First-principles data

Crystal & Space group & Method & Bulk modulus [GPa] \\
\hline
In2AuAg5 & C222 & PET-OMat-S (machine-learned potential) & 80 \\